DFT results

4H-SiC, complex formed by scandium at the silicon position and a silicon antisite on the carbon site (ScSi–SiC), 4H polytype, charge 0, spin 1/2, on the quasi-cubic site of C and the quasi-cubic site of Si, about C3v symmetry, nucleus: Si with 4 C at 1.88 to 1.96 Å, 6.77 Å from the atom with the most spin / HSE06 (remark: the isotropic part lacks core polarization) / ²⁹Si Fermi contact term -10.8 MHz / ²⁹Si anisotropic hyperfine parameter b (with A∥ = a + 2b) -1.28 MHz
Si, complex formed by a tellurium substitutional and fluorine at an interstitial site (Te_{Si}–Fᵢ), charge 0, spin 1/2, about C3v symmetry, nucleus: Si with 4 Si at 2.35 to 2.36 Å, 3.68 Å from the atom with the most spin, mean of 6 alike / PBEsol on HSE06 geometries (remark: the cell is far too small for this state; sensitive to the k-mesh; the isotropic part lacks core polarization) / ²⁹Si Fermi contact term -11.0 MHz / ²⁹Si anisotropic hyperfine parameter b (with A∥ = a + 2b) -0.47 MHz
β-Si₃N₄, scandium at the silicon position (ScSi), charge 0, spin 1/2, about Cs symmetry, nucleus: Si with 4 N at 1.71 to 1.74 Å, 1.74 Å from the atom with the most spin, the lower in isotropic coupling's size of 2 such / r2SCAN on HSE06 geometries (remark: the isotropic part lacks core polarization) / ²⁹Si Fermi contact term 22.6 MHz / ²⁹Si anisotropic hyperfine parameter b (with A∥ = a + 2b) 0.32 MHz
sinoite (Si₂N₂O), nickel at the silicon position (NiSi), charge 0, spin 2, about C1 symmetry, nucleus: Si with 1 O at 1.61 Å and 3 N at 1.71 to 1.75 Å, 3.09 Å from the atom with the most spin / DD-PBE0 on HSE06 geometries (remark: the isotropic part lacks core polarization) / ²⁹Si Fermi contact term 6.49 MHz / ²⁹Si anisotropic hyperfine parameter b (with A∥ = a + 2b) -0.26 MHz
HfSiO₄ [I4₁/amd, #141], complex formed by fluorine at the oxygen position and titanium at the hafnium position (FO–TiHf), charge -1, spin 1, about Cs symmetry, nucleus: Si with 4 O at 1.61 to 1.64 Å, 3.61 Å from the atom with the most spin / HSE06 (remark: the isotropic part lacks core polarization) / ²⁹Si Fermi contact term -2.27 MHz / ²⁹Si anisotropic hyperfine parameter b (with A∥ = a + 2b) -0.31 MHz